DFT results

MACE-MPA-0 (machine-learned potential) predicts that ordered YIn1.5Al1.5 (space group Pmmm) has a formation energy of -0.38 eV/atom.
DFT-r2SCAN predicts that ordered Si0.5Ge0.5O2 (space group P1) has a density of 2.948 g/cm³, a mean distance to the nearest neighbour of 1.638 Å, a lattice constant a of 5.022 Å, a lattice constant b of 5.028 Å, a lattice constant c of 8.403 Å and a mean distance from Ge to its 4 nearest neighbours of 1.733 Å.
SCAN predicts that FrInTe2 (space group P63/mmc) (remark: doubtful) has an electron effective mass of 0.31 m_e.
DFT-PBEsol gives NiCu (space group Amm2) (on the lattice of RhCu) a calculated band gap of 0.00 eV.
DFT-r2SCAN predicts that VRh4 (space group I4/m) has a formation energy of -0.27 eV/atom.
PET-OMat-S (machine-learned potential) gives Ni2HfAs2 (space group P-3m1) a bulk modulus of 138 GPa.
DFT-r2SCAN gives Nb4GeSn3 (space group P-43m) a density of 5.641 g/cm³, a mean distance to the nearest neighbour of 2.586 Å, a lattice constant a of 6.176 Å and a mean distance from the Nb site to its 4 nearest neighbours of 2.678 Å.
DFT-r2SCAN gives ZnSnP2 (space group R3m) a volume of 22.6 Å³/atom.
DFT-PBEsol gives Ba4GeP (space group P4/mmm) an elastic constant C33 of 54.88 GPa, an elastic constant C44 of 5.58 GPa, a Drude plasma energy (mean over directions) of 2.018 eV, a Drude plasma energy (in the basal plane) of 2.036 eV, a Drude plasma energy (along c) of 1.982 eV and a resistivity times mean free path, ρλ (mean over directions) of 33.73 10⁻¹⁶ Ω m².
WC predicts that Cs4TlF5 (space group I4) has a formation energy of -2.44 eV/atom.
DFT-HSE06 gives Sc2FeAuC (space group P4/mmm) (pressure: 4 GPa) a calculated band gap of 0.00 eV.
DFT-PBEsol predicts that Cd3Zn3S5Te (space group P3m1) has a shear modulus (Hill average) of 19.12 GPa, a Young's modulus (Hill average) of 51.97 GPa, an elastic constant C11 of 87.15 GPa, an elastic constant C12 of 47.52 GPa, an elastic constant C13 of 42.21 GPa and an elastic constant C33 of 118.2 GPa.